Compound, System, Theory, Remark, E_seg vs. substitutional solute in bulk Ru (E_seg < 0: segregation favored) [eV]
Co at the Σ13 (31-40)[0001] symmetric tilt grain boundary in hcp Ru, "substituting for Ru 3.2 Å from the boundary plane, one solute atom per 0.83 nm²", r2SCAN, this method missed its lab check, -0.18